Calculated properties

Q: What does MACE-MPA-0 (machine-learned potential) give for tetragonal PSnSr [P4/nmm] (remark: without LO-TO splitting)?
A: The maximum zone-center phonon frequency (no LO-TO splitting) is 330 cm⁻¹.

Task: estimate the PET-OMat-S (machine-learned potential) result for tetragonal CuN<sub>2</sub>P [I-42d] (+1.6% uniaxial strain parallel to [001]).
Answer: average κ<sub>L</sub> at 300 K 11.24 W/mK, κ<sub>L</sub> perpendicular to c at 300 K 9.551 W/mK, lattice thermal conductivity parallel to c (300 K) 14.62 W/mK and average κ<sub>L</sub> at 300 K (isotopically pure) 11.28 W/mK

Task: estimate the DFT (PBEsol) result for orthorhombic In<sub>6</sub>S<sub>3</sub>Sb<sub>2</sub>Se [Amm2].
Answer: volume per atom 24.3 Å³/atom

Task: estimate the r2SCAN meta-GGA result for tetragonal HfPdTiZr [P4mm].
Answer: room-temperature resistivity 45.0 uOhm cm